Li2Ti9N12 (space group C2/m) | PBEsol | shear modulus G: 99 GPa | Young's modulus of elasticity: 245 GPa
cesium rubidium lutetium hydride Cs2RbLuH6 (space group #225) | r2SCAN | shear modulus G: 11 GPa | Young's modulus of elasticity: 28 GPa
intermetallic Ru2ZnSn (space group #225) | PBEsol | shear modulus G: 84 GPa | Young's modulus of elasticity: 222 GPa
copper magnesium zirconium oxide Cu2MgZrO4 (space group #57) | r2SCAN | theoretical band gap: 2.48 eV
LiBaAl3N4 (space group P-1) | an estimate of Ce³⁺'s light (r2SCAN+U ΔSCF and a learned potential's force constants) | estimated Ce³⁺ Stokes shift: 0.13 eV | est. emission FWHM per band (Ce³⁺ doublet, 300 K): 145 meV
BaZn3Al2 (space group Pnma) | r2SCAN | formation energy from the elements: -0.25 eV/atom
corundum (Al2O3), (01-15) surface | r2SCAN+U | surface formation energy: 2.26 J/m^2; vs experimental value: Al2O3 (R-3c): mean surface energy 1 J/m² (from equilibrium with liquid nickel, sessile drop)
niobium sulfide Nb2S (space group #194) | HSE06 | theoretical band gap: 0.00 eV